MgBaGe in P4/nmm, no. 129 by PBEsol → C<sub>33</sub> 56.22 GPa, C<sub>44</sub> 18.89 GPa, Hill-averaged Poisson ratio 0.222, speed of sound (longitudinal, polycrystalline) 3.818 km/s, transverse acoustic velocity v<sub>T</sub> in polycrystalline form 2.283 km/s, Debye temperature from elastic constants 248.4 K
MgZnSi2P4 in I-4 by PBEsol → C<sub>33</sub> 113.4 GPa, C<sub>44</sub> 56.36 GPa, Hill-averaged Poisson ratio 0.287, speed of sound (longitudinal, polycrystalline) 7.019 km/s, transverse acoustic velocity v<sub>T</sub> in polycrystalline form 3.837 km/s, Debye temperature from elastic constants 471.3 K
Ga<sub>5</sub>PdSc<sub>3</sub> in P-62m, no. 189 by HSE06 → C<sub>33</sub> 187.7 GPa, C<sub>44</sub> 89.48 GPa, Hill-averaged Poisson ratio 0.213
Ti<sub>2</sub>Se<sub>3</sub> in R-3, no. 148 by GFN1-xTB (tight binding) (remark: doubtful: it relaxed to a cell whose proportions differ from the given one's by over 8%) → C<sub>33</sub> 91.25 GPa, C<sub>44</sub> 44.30 GPa, Hill-averaged Poisson ratio 0.230
InCo<sub>2</sub>Ti<sub>2</sub> in P4/mbm, no. 127 by PBEsol → C<sub>33</sub> 256.2 GPa, C<sub>44</sub> 62.71 GPa, Hill-averaged Poisson ratio 0.319, speed of sound (longitudinal, polycrystalline) 5.680 km/s, transverse acoustic velocity v<sub>T</sub> in polycrystalline form 2.926 km/s, Debye temperature from elastic constants 403.2 K
Zn<sub>7</sub>Cu<sub>2</sub>La<sub>3</sub> in C2/m, no. 12 by PBEsol (remark: doubtful: it relaxed to a cell whose proportions differ from the given one's by over 8%) → C<sub>33</sub> 116.2 GPa, C<sub>44</sub> 28.59 GPa, Hill-averaged Poisson ratio 0.347, speed of sound (longitudinal, polycrystalline) 3.853 km/s, transverse acoustic velocity v<sub>T</sub> in polycrystalline form 1.867 km/s, Debye temperature from elastic constants 237.4 K
Sr3Bi2 in R-3 by PBEsol → C<sub>33</sub> 44.42 GPa, C<sub>44</sub> 16.82 GPa, Hill-averaged Poisson ratio 0.252
V<sub>5</sub>B<sub>2</sub>C in I4/mcm, no. 140 by HSE06 → C<sub>33</sub> 524.5 GPa, C<sub>44</sub> 232.3 GPa, Hill-averaged Poisson ratio 0.195
NbTi<sub>2</sub>Zr<sub>3</sub>N<sub>6</sub> in P3m1, no. 156 by PBEsol → C<sub>33</sub> 460.0 GPa, C<sub>44</sub> 211.8 GPa, Hill-averaged Poisson ratio 0.254
ZnCN2 in R-3m by PBEsol → C<sub>33</sub> 412.6 GPa, C<sub>44</sub> 10.77 GPa, Hill-averaged Poisson ratio 0.377
Al<sub>2</sub>ZnSiAs<sub>4</sub> in I-42m, no. 121 by HSE06 → C<sub>33</sub> 116.8 GPa, C<sub>44</sub> 58.87 GPa, Hill-averaged Poisson ratio 0.249, speed of sound (longitudinal, polycrystalline) 5.726 km/s, transverse acoustic velocity v<sub>T</sub> in polycrystalline form 3.309 km/s, Debye temperature from elastic constants 388.5 K
YMg<sub>2</sub>As<sub>2</sub> in P-3m1, no. 164 by PBEsol → C<sub>33</sub> 109.5 GPa, C<sub>44</sub> 53.98 GPa, Hill-averaged Poisson ratio 0.262, speed of sound (longitudinal, polycrystalline) 5.250 km/s, transverse acoustic velocity v<sub>T</sub> in polycrystalline form 2.982 km/s, Debye temperature from elastic constants 353.2 K
V2W5C2N5 in P3m1 by PBEsol → C<sub>33</sub> 859.1 GPa, C<sub>44</sub> 207.9 GPa, Hill-averaged Poisson ratio 0.238
Ga<sub>5</sub>PdRh<sub>4</sub> in P4/mmm, no. 123 by PBEsol → C<sub>33</sub> 238.6 GPa, C<sub>44</sub> 65.64 GPa, Hill-averaged Poisson ratio 0.366, speed of sound (longitudinal, polycrystalline) 5.146 km/s, transverse acoustic velocity v<sub>T</sub> in polycrystalline form 2.367 km/s, Debye temperature from elastic constants 331.6 K
Ag<sub>3</sub>Rb<sub>2</sub>CsSb<sub>2</sub> in R-3m, no. 166 by r2SCAN → C<sub>33</sub> 34.16 GPa, C<sub>44</sub> 12.53 GPa, Hill-averaged Poisson ratio 0.289, speed of sound (longitudinal, polycrystalline) 2.491 km/s, transverse acoustic velocity v<sub>T</sub> in polycrystalline form 1.358 km/s, Debye temperature from elastic constants 137.9 K
CuPd<sub>3</sub> in P6<sub>3</sub>/mmc, no. 194 by LDA → C<sub>33</sub> 338.5 GPa, C<sub>44</sub> 40.60 GPa, Hill-averaged Poisson ratio 0.375, speed of sound (longitudinal, polycrystalline) 4.999 km/s, transverse acoustic velocity v<sub>T</sub> in polycrystalline form 2.237 km/s, Debye temperature from elastic constants 316.1 K